[r²SCAN] trigonal TiSi3C4 (space group P3m1), +1.6% uniaxial deformation along [1-100]: calculated minimum direct band gap = 1.639 eV
[LDA] Y3IrCu2Al3 (space group P-62m) (remark: doubtful: it includes the strain energy of another functional's geometry): formation energy from the elements = -0.60 eV atom⁻¹
[HSE] BaAl2Zn2 (space group I4/mmm): lowest optical-branch frequency at the BZ center (negative for an imaginary mode) = 97.34 cm⁻¹
[HSE] orthorhombic MoTi3Si2 (space group Fmm2), -1% uniaxial deformation along [010]: lowest optical-branch frequency at the BZ center (negative for an imaginary mode) = 170.0 cm⁻¹
[GGA-PBEsol] tetragonal Mg5In (space group P4/mmm) (remark: without LO-TO splitting): highest phonon wavenumber at q = 0 (without LO–TO splitting) = 236 cm⁻¹
[r²SCAN] trigonal Pd3Mg2Sb (space group P-3m1), (0001)-plane biaxial strain: -2.4%: electronic DOS in a window of about ±0.2 eV centered on the Fermi energy = 0.324 states/eV per atom, strain energy per atom = 13.75 meV atom⁻¹, mean in-plane stress (negative in compression) = -5.593 GPa
[PET-OMat-S (machine-learned potential)] orthorhombic MoSnGe2 (space group Pmc21), fixed SnPbGe2 cell (remark: without LO-TO splitting): highest phonon wavenumber at q = 0 (without LO–TO splitting) = 226 cm⁻¹
[GGA-PBEsol] rhombohedral NbV6 (space group R-3): bulk modulus K = 191 GPa